Calculated properties

formula, system, functional, remark, shortest Al-Al distance across the interface [Å], d_min(Al-O) across the interface [angstrom], d_min(Ni-Al) across the interface [angstrom], d_min(Ni-O) across the interface [angstrom]
coincidence interface of NiAl(110) with Al-terminated α-Al2O3(0001), "8:5 coincidence cell, rotation angle 0°, Al₂O₃ strained by -1.8% and -3.7%", r2SCAN meta-GGA, "an idealized interface; the partner is strained, as a thick film wouldn't be; a lower structure may exist; the conductor's atoms have changed the termination", 2.59, 1.72, 2.37, 3.18